crystal; space group; case; theory; remark; result
NiZnAs; No. 216; neutral As-site vacancy (V_As), 24-atom cell, from the pure elements; HSE06 hybrid DFT; doubtful: it includes the strain energy of another functional's geometry; formation energy 2.5 eV
NbPdSi(010) surface; No. 62; 5.6 Å film; r2SCAN+D3(BJ)-ATM; -; work function Φ 4.5 eV
Ti2Rh5Si; No. 55; Ta dopant on a Ti site (Ta_Ti), 12.5% Ta; r2SCAN meta-GGA; -; N(E) within ~0.4 eV of EF 0.361 states/eV per atom
Pd5SnTeSe; No. 65; -; r2SCAN+D3(BJ); -; average nearest-neighbor distance around Se (CN = 4) 2.501 Å
CaMnIn4S8; R3m; Ti substituting for In (4-fold site), 1 in 8; r2SCAN meta-GGA; not the ground state; "lattice constant a 7.759 Å; c-axis lattice parameter 18.76 Å; ⟨dNN⟩ (dopant site, 4-fold coordination) 2.423 Å; volumetric strain based on volume per atom -1.252 %"
CaInAs; No. 129; -; r2SCAN meta-GGA; -; "lattice constant a 4.202 Å; c-axis lattice parameter 9.275 Å; D_calc 4.659 g/cm^3; average nearest-neighbour interatomic distance 2.693 Å; minimum interatomic distance 2.553 Å"
alpha-TiCr2; -; Ta dopant on a Cr site (Ta_Cr), 1 in 16; r2SCAN meta-GGA; -; "lattice constant a 6.868 Å; ⟨dNN⟩ (dopant site, 6-fold coordination) 2.524 Å; volumetric strain based on volume per atom 2.651 %"
SrLaSi3(001) surface; No. 63; 14.1 Å film; HSE06 hybrid DFT; -; theoretical electronic band gap 0.0 eV